DFT results

## COH* dissociation into OH* and C* on the Al-terminated Ni₂Al₃(101̄1) surface
optB88-vdW//rev-vdW-DF2 results
remark: the same calculation in rev-vdW-DF2 missed its lab check
intrinsic activation energy of the surface step, from the adsorbed reactant: 0.08 eV

## splitting of surface-bound HCOOH into surface-bound HCOO and H on the ruthenium (101̄5) surface already carrying 1.8 cyclopentadienyl ligands per square nanometer, 1.69 nm² cell
optB88-vdW//rev-vdW-DF2 results
remark: the same calculation in rev-vdW-DF2 missed its lab check on clean surfaces' barriers
intrinsic activation energy of the surface step, from the adsorbed reactant: 0.33 eV
activation energy of the reverse reaction from the separately adsorbed products: 1.85 eV

## surface reaction cyclo[CCHCHCHCH]* -> cyclo[CCCHCHCH]* + H* on the (001) face of η2-CuAl, Al/Cu-terminated, in the b < c < a setting
RPBE//rev-vdW-DF2 results
intrinsic activation energy of the surface step, from the adsorbed reactant: 1.91 eV

## reaction Rh(acac)(cod)* → Rh(cyclo[CH2CH2CHCHCH2CHCHCH])(acac)* + H* on Rh(111) precovered with 5.1 O per nm², 1.57 nm² cell, acac: acetylacetonate, cod: 1,5-cyclooctadiene
rev-vdW-DF2 results
remark: this method missed its lab check on clean surfaces' barriers
intrinsic activation energy of the surface step, from the adsorbed reactant: 0.93 eV
ΔE_TS relative to the clean surface (gas-phase reference for both): 1.00 eV